DFT results

tetragonal GaCuI4 (I-4) | r2SCAN with spin–orbit coupling | undoped conductivity σ along lattice vector a divided by scattering time τ at 900 K 0.00017 ×10¹⁸ per Ω m s | c-axis electrical conductivity per relaxation time σ/τ of the undoped material at 900 K 0.00010 ×10¹⁸ per Ω m s
tetragonal ZnHgTe2 (I-42d) | r2SCAN with spin–orbit coupling (remark: The undoped crystal's own electrons and holes change the coefficient by 10 μV/K or more up to 10¹⁸ per cm³ at 600 K and up to 10¹⁹ at 900 K, and the second set's often at heavier doping and lower temperature too. Those values, of which some even have their sign reversed, hang on the gap, and on giving electrons and holes the same relaxation time. r2SCAN usually makes a gap too narrow. HSE06 gives these bands a gap of 0.79 eV) | undoped conductivity σ along lattice vector a divided by scattering time τ at 300 K 0.00081 ×10¹⁸ per Ω m s | undoped conductivity σ along lattice vector a divided by scattering time τ at 600 K 0.076 ×10¹⁸ per Ω m s | undoped conductivity σ along lattice vector a divided by scattering time τ at 900 K 0.41 ×10¹⁸ per Ω m s | c-axis electrical conductivity per relaxation time σ/τ of the undoped material at 300 K 0.00079 ×10¹⁸ per Ω m s | c-axis electrical conductivity per relaxation time σ/τ of the undoped material at 600 K 0.073 ×10¹⁸ per Ω m s | c-axis electrical conductivity per relaxation time σ/τ of the undoped material at 900 K 0.39 ×10¹⁸ per Ω m s
tetragonal BiCa2Sr2SbO (I4mm) | r2SCAN with spin–orbit coupling (remark: The undoped crystal's own electrons and holes change the coefficient by 10 μV/K or more up to 10¹⁸ per cm³ at 900 K, and the second set's often at heavier doping and lower temperature too. Those values hang on the gap, and on giving electrons and holes the same relaxation time. r2SCAN usually makes a gap too narrow. HSE06 gives these bands a gap of 0.90 eV) | undoped conductivity σ along lattice vector a divided by scattering time τ at 600 K 0.0043 ×10¹⁸ per Ω m s | undoped conductivity σ along lattice vector a divided by scattering time τ at 900 K 0.079 ×10¹⁸ per Ω m s | c-axis electrical conductivity per relaxation time σ/τ of the undoped material at 600 K 0.00056 ×10¹⁸ per Ω m s | c-axis electrical conductivity per relaxation time σ/τ of the undoped material at 900 K 0.012 ×10¹⁸ per Ω m s
orthorhombic InBiS3 (Pnma) | r2SCAN with spin–orbit coupling | intrinsic σ/τ at 900 K 0.0015 ×10¹⁸ per Ω m s
orthorhombic SnCoCuS4 (Imma) | r2SCAN with spin–orbit coupling (remark: The undoped crystal's own electrons and holes change the coefficient by 10 μV/K or more up to 10¹⁹ per cm³ at 600 K and up to 10²⁰ at 900 K, and the second set's often at heavier doping and lower temperature too. Those values, of which some even have their sign reversed, hang on the gap, and on giving electrons and holes the same relaxation time. r2SCAN usually makes a gap too narrow) | intrinsic σ/τ at 300 K 9.7e-05 ×10¹⁸ per Ω m s | intrinsic σ/τ at 600 K 0.068 ×10¹⁸ per Ω m s | intrinsic σ/τ at 900 K 0.77 ×10¹⁸ per Ω m s
monoclinic BiTeSe (C2/m) | HSE06 with spin–orbit coupling | intrinsic σ/τ at 300 K 0.35 ×10¹⁸ per Ω m s | intrinsic σ/τ at 600 K 1.7 ×10¹⁸ per Ω m s | intrinsic σ/τ at 900 K 4.5 ×10¹⁸ per Ω m s
P (P-3m1) | r2SCAN with spin–orbit coupling (remark: The undoped crystal's own electrons and holes change the coefficient by 10 μV/K or more up to 10¹⁹ per cm³ at 600 K and up to 10²⁰ at 900 K, and the second set's often at heavier doping and lower temperature too. Those values, of which some even have their sign reversed, hang on the gap, and on giving electrons and holes the same relaxation time. r2SCAN usually makes a gap too narrow. HSE06 gives these bands a gap of 0.81 eV) | intrinsic σ/τ at 300 K 0.0078 ×10¹⁸ per Ω m s | intrinsic σ/τ at 600 K 0.60 ×10¹⁸ per Ω m s | intrinsic σ/τ at 900 K 3.2 ×10¹⁸ per Ω m s
orthorhombic BiMgSr2Sb (Cmc21) | HSE06 with spin–orbit coupling | undoped conductivity σ along lattice vector a divided by scattering time τ at 600 K 0.0016 ×10¹⁸ per Ω m s | undoped conductivity σ along lattice vector a divided by scattering time τ at 900 K 0.051 ×10¹⁸ per Ω m s | intrinsic σ/τ along b at 600 K 0.00036 ×10¹⁸ per Ω m s | intrinsic σ/τ along b at 900 K 0.011 ×10¹⁸ per Ω m s | c-axis electrical conductivity per relaxation time σ/τ of the undoped material at 600 K 0.00054 ×10¹⁸ per Ω m s | c-axis electrical conductivity per relaxation time σ/τ of the undoped material at 900 K 0.017 ×10¹⁸ per Ω m s
orthorhombic NiNbTe5 (Cmcm) | r2SCAN with spin–orbit coupling (remark: The undoped crystal's own electrons and holes change the coefficient by 10 μV/K or more up to 10²¹ per cm³ at 300 K, up to 10²¹ at 600 K and up to 10²¹ at 900 K, and the second set's often at heavier doping and lower temperature too. Those values, of which some even have their sign reversed, hang on the overlap, and on giving electrons and holes the same relaxation time. r2SCAN can close a real gap. HSE06 gives these bands no gap) | undoped conductivity σ along lattice vector a divided by scattering time τ at 300 K 270 ×10¹⁸ per Ω m s | undoped conductivity σ along lattice vector a divided by scattering time τ at 600 K 270 ×10¹⁸ per Ω m s | undoped conductivity σ along lattice vector a divided by scattering time τ at 900 K 270 ×10¹⁸ per Ω m s | intrinsic σ/τ along b at 300 K 29 ×10¹⁸ per Ω m s | intrinsic σ/τ along b at 600 K 30 ×10¹⁸ per Ω m s | intrinsic σ/τ along b at 900 K 31 ×10¹⁸ per Ω m s
CaTe2 (I4/mcm) | r2SCAN with spin–orbit coupling (remark: The undoped crystal's own electrons and holes change the coefficient by 10 μV/K or more up to 10¹⁸ per cm³ at 300 K, up to 10¹⁹ at 600 K and up to 10²⁰ at 900 K, and the second set's often at heavier doping and lower temperature too. Those values, of which some even have their sign reversed, hang on the gap, and on giving electrons and holes the same relaxation time. r2SCAN usually makes a gap too narrow. HSE06 gives these bands a gap of 0.58 eV) | undoped conductivity σ along lattice vector a divided by scattering time τ at 300 K 0.028 ×10¹⁸ per Ω m s | undoped conductivity σ along lattice vector a divided by scattering time τ at 600 K 1.1 ×10¹⁸ per Ω m s | undoped conductivity σ along lattice vector a divided by scattering time τ at 900 K 4.7 ×10¹⁸ per Ω m s | c-axis electrical conductivity per relaxation time σ/τ of the undoped material at 300 K 0.0044 ×10¹⁸ per Ω m s | c-axis electrical conductivity per relaxation time σ/τ of the undoped material at 600 K 0.16 ×10¹⁸ per Ω m s | c-axis electrical conductivity per relaxation time σ/τ of the undoped material at 900 K 0.65 ×10¹⁸ per Ω m s
trigonal InSiSe3 (P-31m) | r2SCAN with spin–orbit coupling | intrinsic σ/τ at 900 K 0.0038 ×10¹⁸ per Ω m s
orthorhombic HfGeTe4 (Cmc21) | r2SCAN with spin–orbit coupling (remark: The undoped crystal's own electrons and holes change the coefficient by 10 μV/K or more up to 10¹⁸ per cm³ at 600 K and up to 10¹⁹ at 900 K, and the second set's often at heavier doping and lower temperature too. Those values hang on the gap, and on giving electrons and holes the same relaxation time. r2SCAN usually makes a gap too narrow. HSE06 gives these bands a gap of 0.64 eV) | undoped conductivity σ along lattice vector a divided by scattering time τ at 300 K 0.00058 ×10¹⁸ per Ω m s | undoped conductivity σ along lattice vector a divided by scattering time τ at 600 K 0.091 ×10¹⁸ per Ω m s | undoped conductivity σ along lattice vector a divided by scattering time τ at 900 K 0.69 ×10¹⁸ per Ω m s | intrinsic σ/τ along b at 300 K 0.00039 ×10¹⁸ per Ω m s | intrinsic σ/τ along b at 600 K 0.053 ×10¹⁸ per Ω m s | intrinsic σ/τ along b at 900 K 0.33 ×10¹⁸ per Ω m s
monoclinic ScBiAg2Se4 (P2/m) | HSE06 with spin–orbit coupling | undoped electrical conductivity over relaxation time along the best-conducting direction at 600 K 0.0060 ×10¹⁸ per Ω m s | undoped electrical conductivity over relaxation time along the best-conducting direction at 900 K 0.14 ×10¹⁸ per Ω m s | electrical conductivity divided by relaxation time (undoped, second-best conducting axis, 600 K) 0.0029 ×10¹⁸ per Ω m s | electrical conductivity divided by relaxation time (undoped, second-best conducting axis, 900 K) 0.070 ×10¹⁸ per Ω m s | undoped electrical conductivity over relaxation time along the third principal axis at 600 K 0.0022 ×10¹⁸ per Ω m s | undoped electrical conductivity over relaxation time along the third principal axis at 900 K 0.055 ×10¹⁸ per Ω m s
orthorhombic K2SiAs2 (Ibam) | r2SCAN with spin–orbit coupling | intrinsic σ/τ at 900 K 0.0026 ×10¹⁸ per Ω m s
orthorhombic AgLaBaTeS2 (Cmcm) | HSE06 with spin–orbit coupling | undoped conductivity σ along lattice vector a divided by scattering time τ at 900 K 0.00020 ×10¹⁸ per Ω m s | intrinsic σ/τ along b at 900 K 1.7e-05 ×10¹⁸ per Ω m s | c-axis electrical conductivity per relaxation time σ/τ of the undoped material at 900 K 6.2e-05 ×10¹⁸ per Ω m s
monoclinic ScAgCa2Te4 (P2/m) | HSE06 with spin–orbit coupling | intrinsic σ/τ at 600 K 0.0032 ×10¹⁸ per Ω m s | intrinsic σ/τ at 900 K 0.068 ×10¹⁸ per Ω m s